Formula, Symmetry, Functional, Polycrystalline shear modulus in the Voigt-Reuss-Hill approximation [GPa], Hill-averaged Young's modulus [GPa], νH, Polycrystalline longitudinal elastic wave velocity vl [km s⁻¹], S-wave velocity of the polycrystalline material [km s⁻¹], Elastic-constant Debye temperature TD [K]
Cu2Ba4Sb3P, Cm, PET-MAD-S 1.6 (machine-learned potential), 19.86, 50.19, 0.264, 3.383, 1.916, 197.9